[r2SCAN+rVV10] clean (111) surface of rhodium, Ga atom (in ClGa; bonded to Cl, and to 3 Rh of the surface) of reacted GaCl3 (split into ClGa (on Rh) and 2 × Cl (on Rh)), adsorbed at a surface density of 1.01 × 10¹⁴ per cm² (remark: other products may be lower): r(Ga-Cl) = 2.12 angstrom, length of the shortest bond from gallium to surface rhodium = 2.41 angstrom, maximum Ga–Rh bond distance to the substrate = 2.58 angstrom, vertical offset Δz from the highest non-H atom of the pre-adsorption surface = 1.9 angstrom